{"formula": "trigonal CaCd2As2", "sg": "P-3m1, No. 164", "xc": "PBE+D3", "frequency of the lowest Γ-point optical mode (negative values denote imaginary frequencies) [cm^-1]": 69.49}
{"formula": "monoclinic TaMoCo3Ni3", "sg": "Pm, No. 6", "xc": "PET-OMat-S (machine-learned potential)", "frequency of the lowest Γ-point optical mode (negative values denote imaginary frequencies) [cm^-1]": 108.0}
{"formula": "trigonal Al3P2As", "sg": "P3m1, No. 156", "xc": "MACE-MPA-0 (machine-learned potential)", "frequency of the lowest Γ-point optical mode (negative values denote imaginary frequencies) [cm^-1]": 83.54}
{"formula": "hcp silver", "case": "(10-10) biaxial strain, ε = +1.2%", "xc": "optB88-vdW", "frequency of the lowest Γ-point optical mode (negative values denote imaginary frequencies) [cm^-1]": 60.67}
{"formula": "trigonal BaGaGeH", "sg": "P3m1, No. 156", "xc": "GGA-PBE", "frequency of the lowest Γ-point optical mode (negative values denote imaginary frequencies) [cm^-1]": 95.17}
{"formula": "tetragonal Ge2CO2", "sg": "I-4m2, No. 119", "xc": "MACE-MPA-0+D3(BJ) (machine-learned potential)", "frequency of the lowest Γ-point optical mode (negative values denote imaginary frequencies) [cm^-1]": 166.4}
{"formula": "PtSSe", "case": "sheet, +0.8% biaxial strain in its plane", "xc": "GGA-PBEsol", "frequency of the lowest Γ-point optical mode (negative values denote imaginary frequencies) [cm^-1]": 207.0}
{"formula": "tetragonal KBiTi2O6", "sg": "P4/mmm, No. 123", "xc": "GGA-PBE", "frequency of the lowest Γ-point optical mode (negative values denote imaginary frequencies) [cm^-1]": -179.3, "average ε_∞": 7.633}